Mo2AuC (molybdenum gold carbide) in #160
functional: DFT (PBEsol)
formation energy per atom: -0.03 eV atom⁻¹

cobalt monoboride (CoB) in #187, with the lattice vectors of RuB
functional: r2SCAN+SOC
mean density of states in a window of roughly ±0.2 eV centred on EF: 0.510 states/eV per atom
maximum atom-resolved spin moment: 1.155 Bohr magnetons
largest absolute orbital contribution to an atom's magnetic moment: 0.035 Bohr magnetons

SrPbWO6 (strontium lead tungsten oxide) in #149
functional: PET-OMat-S (machine-learned potential)
atomic volume: 15.9 A^3/atom

Mo3Ag in P2/m
functional: PET-OMat-S (machine-learned potential)
bulk modulus B0: 181 GPa